Calculated properties

The (Be(Si) + P(Si)) complex in 4H-silicon carbide (4H polytype, charge -1, Cs symmetry, atom: the defect's P, with 4 C as neighbours) was studied in PBEsol at r2SCAN's lattice, where its Einstein frequency along the stiffest axis (all other atoms fixed) equals 536 cm⁻¹.
The (B(Al) + C(N)) complex in wurtzite aluminum nitride [P63mc] (charge 0, C1 but nearly Cs symmetry, atom: the defect's B, with 1 C and 3 N as neighbours) was studied in PBEsol at r2SCAN's lattice, where its Einstein frequency along the stiffest axis (all other atoms fixed) equals 753 cm⁻¹.